compound  symmetry  system  theory  remark  result
hexagonal NbB₂  P6/mmm, No. 191  zinc diffusion via vacancies, replacing niobium, with a niobium-site vacancy as its partner  r2SCAN  this method missed its lab check; the ideal crystal is unstable in this method; an upper bound  E_a for diffusion at constant c_v 5.17 eV
C on Si's site near the interface of nitrided SiO2 on the polar faces of 4H-SiC  -  0.9 Å into the amorphous SiO2 from interface 2, the C face, (000-1), of 4H-SiC against nitrided SiO2, at a site bonded to 1 C + 3 O, Fermi level at the VBM of 4H-SiC, against graphite and Si  HISS  one site in one model; includes a wider rearrangement of the stack; not checked against measurements  formation energy of the 0 charge state 5.37 eV
amorphous In-Ga-Zn oxide (In:Ga:Zn = 1:4:1)  -  O atom (bonded to 1 In and 2 Ga; to 2 In and 2 Ga without the defect; 3.40 Å from the defect) at an O vacancy (charge +2; the missing O was bonded to 3 Ga; nearest metals Ga at 2.4 Å, Ga at 2.7 Å, Ga at 2.9 Å, Ga at 3.3 Å and Ga at 3.5 Å)  r2SCAN  such values missed their lab check; a learned potential made the glass  nuclear quadrupole coupling constant C_Q of ¹⁷O 4.59 MHz; asymmetry parameter of the nuclear quadrupole interaction 0.54
a shorted capacitor of polar (Pca21) ZrO2 (001) between Ti-ended TiN(111) electrodes  -  8 cation planes thick, rock-salt TiN strained to fit the film, abrupt single-domain model, polarization counted from cubic fluorite, with 1 O removed for each outermost cation at its top interface, polarized toward the top interface, at the interface that the polarization points toward  r2SCAN+rVV10  not checked against measurements; the film became distorted at an interface; the film reconstructed here  vertical distance between the outermost film cations and the electrode's surface plane 2.57 angstrom; out-of-plane buckling of the electrode's atomic layer adjacent to the film 0.08 angstrom; areal Bader charge density of the nearer half of the electrode 0.05 e/nm²
reaction Ir(MeCp)(cod)* → Ir(cyclo[CCH2CH2CHCHCH2CH2CH])(MeCp)* + H* on Ir(111) precovered with 3.7 NH per nm²  -  1.61 nm² cell, cod: 1,5-cyclooctadiene  rev-vdW-DF2  the layer has a lower arrangement that the search missed; the search may have missed a lower arrangement of the layer  transition-state C–H bond length for the bond being broken 1.71 angstrom; magnitude of the TS imaginary frequency with the slab atoms held fixed 744 cm-1; net adsorbate charge at the transition state from Bader analysis 0.04 e; zero-point energy correction to the forward activation energy -0.19 eV
interstitial B at the coincidence interface of Al3Sc(111) with Si-terminated 3C-SiC(111)  -  1 solute per 1.16 nm², 4:13 surface unit cell match, twist angle 13.9°, SiC strain 4.1% and 4.1%  RPBE  the same calculation in r2SCAN missed its lab check; an idealized interface, with no sites tried inside the SiC; the conductor would break within itself first  solute-induced change in the work of separation per solute atom in the Rice-Wang model, solute on the Al₃Sc side after fracture (negative = embrittling) 0.17 eV
β-Si3N4  P63/m  Mg on Si's site next to Si on N's site, charge -1, C1 symmetry  r2SCAN  the structure may be metastable in r2SCAN  average Mg–N bond length over 3 bonds to the defect Mg 1.927 angstrom; net μ_spin 0 μB
a-In–Ga–Zn–O with cation ratio In:Ga:Zn = 5:1:6  -  Zn atom (bonded to 4 O; 3.10 Å from the defect) at an O vacancy (charge +2; the missing O was bonded to 1 In, 1 Ga and 2 Zn; nearest metals Zn at 1.9 Å, Zn at 2.2 Å, Ga at 2.4 Å, In at 2.6 Å and Zn at 3.1 Å)  r2SCAN  not checked against measurements; a learned potential made the glass; without the cell's charged background, about 0.2 eV higher per unit of positive charge; with the core hole its sign may differ  initial-state Zn 1s core-level binding energy shift relative to the Zn average in the defect-free film 0.17 eV; initial-state Zn 1s core-level binding energy shift relative to the same atom in the defect-free structure -0.18 eV
SnH(CH₃)₃ + H₂ → SnH₂(CH₃)₂ + CH₄ (gas-phase protonolysis)  -  -  PBE0-D3(BJ)//ωB97X-D3(BJ)  the same calculation in ωB97M-V missed its lab check on activation energies  enthalpy of activation at 298 K (singlet pathway, from separated reactants) 253.3 kJ mol⁻¹
cubic WN  Pm-3m, No. 221  bound B–vacancy pair, with the vacancy on the N site,, B neighboring 6 W, incl. N vacancy formation, μ_B from B₂H₆ with H₂ as product, μ_N from pure N  RPBE on rescaled r2SCAN geometries  not checked against measurements; a site further from the vacancy may bind it more  solution energy E_sol excluding zero-point energy 2.40 eV; E_sol incl. r2SCAN ZPE 2.11 eV
amorphous InGaZnO₄ surface model (OH coverage = 6.9 nm⁻²)  -  band of the Si-O stretch of O bonded to Ga and Si (mixed with the Si-O stretch of OH bonded to Si; one mode per cell) at the reacting site after the step O-Si(SiCl3)Cl2* + H2O → O-Si(SiCl3)Cl(OH)* + HCl (earlier: Si2Cl6 binds at O-H and loses Cl as HCl; SiCl3 = trichlorosilyl), cell area 1.2 nm²  rev-vdW-DF2  not checked against measurements; one small patch, and a learned potential made the glass; the product may have lower forms  IR band intensity per simulation cell (electric field along the surface normal) 46 km/mol
bare RuAl(110)  -  ordered monolayer of the phosphonic acid C12H24F3O3P (R-PO(OH)2 → RPO3H* + ½ H2, R = 12,12,12-trifluorododecyl), 3.19 molecules per nm², 2 per cell  rev-vdW-DF2  this kind of calculation missed its lab check; r2SCAN+rVV10's magnetism here may be an artefact; such changes were mostly too negative  ΔWF upon coating -0.77 eV
CH₃CH₂OH* → CH₃CHOH* + H* on Ru(0001) at a DMPD precoverage of 1.3 nm⁻²  -  1.59 nm² cell, dmpd: 2,4-dimethylpentadienyl  harmonic transition-state theory on r2SCAN+rVV10//rev-vdW-DF2  the same calculation in rev-vdW-DF2 missed its lab check on clean surfaces' barriers  log10 k_fwd (s⁻¹) at 200 °C 6.5; log10 k_fwd (s⁻¹) at 300 °C 7.5; log10 k_fwd (s⁻¹) at 400 °C 8.3; log10 of the reverse rate constant in s⁻¹ at 300 °C, per site at unit coverages 4.7
tetragonal (P42/nmc) ZrO2 with Nb on 6.25% of the cation sites and N on 3.12% of the anion sites  -  stress-free, one quasi-random Zr30Nb2O62N2 cell  HSE06 on r2SCAN+rVV10 geometries  the same calculation in r2SCAN+rVV10 missed its lab check  energy above the polar orthorhombic phase (Pca2_1) 25.4 meV per formula unit
fluorinated anatase TiO₂(001) carrying 4.7 atop F per square nanometre  -  etch step HCl(g) → Cl (on 1 Ti) + H (on 1 O), with the surface's Ti-F formed (HCl splitting its H-Cl bond, starting over Ti and O), 1.28 nm² surface cell  r2SCAN+rVV10  -  zero-point energy contribution to the activation energy from the adsorbed state -0.06 eV; ΔZPE of the transition state relative to the separated reactants -0.01 eV; ZPVE correction to the adsorption energy before reaction 0.05 eV; ΔE_ZPE for the reaction, from isolated reactants to product 0.11 eV
α-cristobalite SiO2(101) with 4.9 single silanols per nm²  -  reaction Y-O-H* + GaMe3 → Y-O-GaMe2* + CH4 (next cycle's ligand exchange; following O-H* + YCp3 → O-Y(C5H5)2* + CpH and then O-Y(C5H5)2* + H2O → O-Y(C5H5)(OH)* + CpH and then O-Y(C5H5)(OH)* + H2O → O-Y(OH)2* + CpH; the grafted Y is bonded to three O and one OH of the surface), 1.63 nm² cell  transition-state theory on HSE06-D3(BJ)//r2SCAN+rVV10  r2SCAN+rVV10 missed its lab check on barriers; a surface group had already gained or lost an atom, unlike in the equation; the starting fragment isn't quite the equation's  log10 of the gas-surface reaction rate per available site (s⁻¹) at a reactant partial pressure of 1 Torr and 300 °C 0.1; log10 of the gas-surface reaction rate per available site (s⁻¹) at a reactant partial pressure of 1 Torr and 400 °C 0.1; log10 k for the surface reaction of the adsorbed reactant (k in s⁻¹, 100 °C) -4.4; log10 k for the surface reaction of the adsorbed reactant (k in s⁻¹, 200 °C) -0.7; log10 k for the surface reaction of the adsorbed reactant (k in s⁻¹, 300 °C) 1.8; log10 k for the surface reaction of the adsorbed reactant (k in s⁻¹, 400 °C) 3.5